First-principles data

LAK on r2SCAN geometries gives a Ga atom (bonded to 4 O; 3.68 Å from the defect) at an O vacancy holding two H (charge 0; as two H on metals; the missing O was bonded to 3 Ga; nearest metals Ga at 2.1 Å, Ga at 2.3 Å, Ga at 2.9 Å, Zn at 3.0 Å and Ga at 3.2 Å) in amorphous phase of In-Ga-Zn-O with 1:4:1 cation stoichiometry (remark: such values missed their lab check; a learned potential made the glass; includes a lasting rearrangement of the glass) a quadrupole coupling C_Q of ⁷¹Ga of -13.5 MHz.
r²SCAN predicts that an In atom (bonded to 6 O; 2.76 Å from the defect) at interstitial H (charge -1; as H on metal; nearest metals In at 1.8 Å, Zn at 2.0 Å, Ga at 2.7 Å, In at 2.8 Å and Zn at 2.9 Å) in amorphous phase of In-Ga-Zn-O with 3:1:2 cation stoichiometry (remark: such values missed their lab check, which had only other elements; a learned potential made the glass; usually not the lowest form at this charge; includes a lasting rearrangement of the glass) has a quadrupole coupling C_Q of ¹¹⁵In of 276 MHz and a field-gradient asymmetry η of 0.59.
HSE gives interstitial Ga atom in the vicinity of the a-Al₂O₃/a-InGa₃Zn₂O₈ interface (5.2 Å from interface 2 in a-Al₂O₃, bonded to 4 O for q = +3 and to 1 O for q = +1) (remark: one site in one model; one charge is only metastable; this method missed its lab check) a transition level above valence band of amorphous Al2O3 (+3/+1) of 3.04 eV, a transition level below conduction band of amorphous Al2O3 (+3/+1) of 2.40 eV, a transition level above valence band of amorphous InGa3Zn2O8 (+2/+1) of 3.06 eV, a transition level below conduction band of amorphous InGa3Zn2O8 (+2/+1) of -0.20 eV, a transition level above valence band of amorphous Al2O3 (+2/+1) of 2.78 eV and a transition level below conduction band of amorphous Al2O3 (+2/+1) of 2.66 eV.
rev-vdW-DF2 predicts that AlH(acac) adsorbed on Al/Cu-terminated θ-CuAl2(101) (acac: acetylacetonate) has a net Bader charge on the adsorbate of -1.01 e, a work function change on adsorption (one adsorbate per 1.41 nm²) of -0.34 eV and a highest harmonic wavenumber of the adsorbate of 3064 cm-1.
r²SCAN gives GaN, layered hexagonal, buckling suppressed by constraint, cation-site dopants Ca (16.7%) and Hf (16.7%) (in-plane lattice fixed to that of wurtzite (0001) at -2% biaxial strain, one Ga₃₂Ca₈Hf₈N₄₈ special quasirandom structure) (remark: not checked against measurements) an energy relative to the wurtzite film of 406.6 meV per formula unit.
harmonic transition-state theory on r2SCAN+rVV10//rev-vdW-DF2 gives the decomposition of adsorbed SiH₃Cl to adsorbed SiH₃ and adsorbed Cl on silicon-terminated tetragonal MoSi₂(112) with 8.1 preadsorbed chlorine atoms per square nanometer (supercell area of 1.24 nm²) (remark: the same calculation in rev-vdW-DF2 missed its lab check on clean surfaces' barriers; the layer has a lower arrangement that the search missed; the surface itself rearranges; may include a further rebuilding of the surface) a log10 of the reaction probability per collision from the gas (300 °C, if the layer doesn't block it) of -24.2.
PBEsol on r2SCAN geometries predicts that Cd incorporated on the Ta sublattice in Ta₂AlC (P6₃/mmc, #194) (remark: not checked against measurements) has a solution energy (against bulk Cd and bulk Ta) of 3.41 eV.
r2SCAN + T-matrix and Boltzmann transport gives Sb incorporated on the Ga sublattice in GaN (q = +1, S = 1/2, n_def = 1 × 10²⁰ cm⁻³, no scattering by free electrons or holes) (remark: this method missed its lab check on dopants that give free carriers; leaves out scattering by the defect's spin or reorientation) a mean phonon-defect scattering rate from the mass change alone (1 THz) of 0.027 ns⁻¹, a mean phonon-defect scattering rate from the mass change alone (1.5 THz) of 0.15 ns⁻¹, a mean phonon-defect scattering rate from the mass change alone (2 THz) of 0.58 ns⁻¹, a mean phonon-defect scattering rate from the mass change alone (3 THz) of 5.7 ns⁻¹, a mean phonon-defect scattering rate from the mass change alone (4 THz) of 45 ns⁻¹ and a mean phonon-defect scattering rate from the mass change alone (6 THz) of 22 ns⁻¹.
rev-vdW-DF2//r2SCAN+rVV10 gives the reaction HF(g) → HF(surface, split or whole) on initially adsorbate-free monoclinic WO₃(001) after uptake of 5.5 HF per nm² (1.08 nm² supercell) (remark: not checked against measurements) a mean reaction energy (from zero up to this coverage) of -0.86 eV and a mean reaction energy (from 3.7 per nm² up to this coverage) of -0.90 eV.
DD-RSH-CAM predicts that Fe at an interstitial site in MgZn₃Se₄ (P4̄3m, #215) (ordered alloy) (remark: a lower state may be missing; a further charge may be stable; this method missed its lab check) has a highest stable charge of 2 e and a lowest stable charge of 0.00 e.
PBEsol ΔSCF on r2SCAN+rVV10 geometries gives an F atom (bonded to Ti of the surface; one of 2 alike) of reacted XeF2 (split into Xe (with no bond to the surface) and 2 × F (on Ti)) on (111)-oriented TiN with one NH on every N site of the next growth layer (1.08 nm⁻² coverage) (remark: not checked against measurements; an idealized termination; other products may be lower) a core-level F 1s binding-energy shift (relative to F bonded to Xe in gaseous XeF2, after adding the adsorbate-free surface's work function) of -5.03 eV.
HISS gives an O vacancy near the interface of amorphous La2O3 on amorphous SiO2 (1.2 Å into the amorphous SiO2 from interface 1, total charge 0, reaction: Si-Si + H2O → Si-OH + H-Si) (remark: one path at one site in one model; the reactants have a lower arrangement; not checked against measurements) a reaction energy (final less initial state) of -1.65 eV.